* decomposition of surface-bound CH3C(CH3)OH to surface-bound CH3C(CH3)O and hydrogen adatom on Ru(0001): rev-vdW-DF2 dTS(O-H), breaking bond 1.41 angstrom, abs(ν_imag) at the TS, rigid slab 1278 cm⁻¹, net Bader charge on the adsorbate in the activated complex -0.44 e, E_ZPE(TS) − E_ZPE(IS) -0.22 eV
* conversion of hexafluoroacetylacetonate and CH3OH to hexafluoroacetylacetone (enol) and CH3O on rhodium (211) (all species adsorbed), Hhfac: hexafluoroacetylacetone (enol), hfac: hexafluoroacetylacetonate: rev-vdW-DF2 dTS(O-H), breaking bond 1.27 angstrom, length of the forming O-H bond in the transition state 1.18 angstrom, abs(ν_imag) at the TS, rigid slab 751 cm⁻¹, net Bader charge on the adsorbate in the activated complex -0.95 e, E_ZPE(TS) − E_ZPE(IS) -0.09 eV
* decomposition of surface-bound CH3CHOH to surface-bound CH3CHO and hydrogen adatom on W(110): rev-vdW-DF2 dTS(O-H), breaking bond 1.27 angstrom, abs(ν_imag) at the TS, rigid slab 1369 cm⁻¹, net Bader charge on the adsorbate in the activated complex -0.75 e, E_ZPE(TS) − E_ZPE(IS) -0.20 eV
* HCOOH* + F* → HCOO* + HF* step on the (110) surface of Mo: rev-vdW-DF2 dTS(O-H), breaking bond 1.21 angstrom, length of the forming H-F bond in the transition state 1.17 angstrom, abs(ν_imag) at the TS, rigid slab 403 cm⁻¹, net Bader charge on the adsorbate in the activated complex -1.64 e, E_ZPE(TS) − E_ZPE(IS) -0.12 eV
* decomposition of chemisorbed or physisorbed CH3OH to surface-bound CH3O and H on Al/Ni-terminated NiAl(110): rev-vdW-DF2 dTS(O-H), breaking bond 1.41 angstrom, abs(ν_imag) at the TS, rigid slab 818 cm⁻¹, net Bader charge on the adsorbate in the activated complex -0.57 e, E_ZPE(TS) − E_ZPE(IS) -0.20 eV
* the reaction CH3CH(CH3)OH* → CH3CH(CH3)O* + H* on Cu(111): rev-vdW-DF2 dTS(O-H), breaking bond 1.40 angstrom, abs(ν_imag) at the TS, rigid slab 1246 cm⁻¹, net Bader charge on the adsorbate in the activated complex -0.39 e, E_ZPE(TS) − E_ZPE(IS) -0.21 eV
* decomposition of surface-bound CHC(C)OH to surface-bound CHC(C)O and hydrogen adatom on Ir(211): rev-vdW-DF2 dTS(O-H), breaking bond 1.41 angstrom, abs(ν_imag) at the TS, rigid slab 1252 cm⁻¹, net Bader charge on the adsorbate in the activated complex -0.50 e, E_ZPE(TS) − E_ZPE(IS) -0.17 eV
* H2O* → OH* + H* on O-precovered, Si-terminated tetragonal MoSi2(112) (7.3 O/nm²), A = 1.24 nm²: rev-vdW-DF2 (remark: the layer has a lower arrangement that the search missed; the barrier may be too high, as the path starts above the reactants' lowest state; the surface itself rearranges; counts from the reactant's rearranged layer; the top may be too high, as its layer is in a higher form than the reactant's; may include a further rebuilding of the surface) dTS(O-H), breaking bond 1.34 angstrom, abs(ν_imag) at the TS, rigid slab 1325 cm⁻¹, net Bader charge on the adsorbate in the activated complex -0.47 e, E_ZPE(TS) − E_ZPE(IS) -0.18 eV
* COOH* → CO2* + H* on the Si-terminated NiSi2(111) surface: rev-vdW-DF2 dTS(O-H), breaking bond 1.25 angstrom, abs(ν_imag) at the TS, rigid slab 1297 cm⁻¹, net Bader charge on the adsorbate in the activated complex -0.92 e, E_ZPE(TS) − E_ZPE(IS) -0.15 eV
* the reaction CHOH* → HCO* + H* on Si-terminated Mo3Si(110): rev-vdW-DF2 dTS(O-H), breaking bond 1.38 angstrom, abs(ν_imag) at the TS, rigid slab 1230 cm⁻¹, net Bader charge on the adsorbate in the activated complex -1.34 e, E_ZPE(TS) − E_ZPE(IS) -0.20 eV
* the reaction HCOOH* → HCOO* + H* on Ni(111): rev-vdW-DF2 dTS(O-H), breaking bond 1.48 angstrom, abs(ν_imag) at the TS, rigid slab 846 cm⁻¹, net Bader charge on the adsorbate in the activated complex -0.45 e, E_ZPE(TS) − E_ZPE(IS) -0.19 eV